First-principles data

compound  symmetry  method  result
Li₂CaThS₄  P2/m  r2SCAN  effective mass of holes at 18° to the bc-plane normal 0.67 m_0; hole mass along the b-axis 3.2 m_0; effective mass of holes at 18° to the c-axis 3.5 m_0
CeScO₂Se  P4mm  r2SCAN  m_h (∥ ab) 29 m_0
ErSeF  Pnma  r2SCAN  hole mass along the b-axis 0.26 m_0; c-axis hole effective mass 1.2 m_0; m_h* (∥ a) 1.4 m_0
KFe3(CO3)4  C2  r²SCAN+U  hole mass along the b-axis 23 m_0
C7H4EuO5P  Pna21  r²SCAN+rVV10  c-axis hole effective mass 1.1 m_0; hole mass along the b-axis 3.7 m_0
Na₃FeB₄O₉  P2₁/m  r²SCAN+U  hole mass along the b-axis 3.4 m_0; m_h* (∥ a) 42 m_0
VI₂  R3̄m  r²SCAN+U+rVV10  m_h (∥ ab) 4.6 m_0; c-axis hole effective mass 5.7 m_0
LaC6N9  Cmcm  r2SCAN  c-axis hole effective mass 7.0 m_0; m_h* (∥ a) 10 m_0; hole mass along the b-axis 49 m_0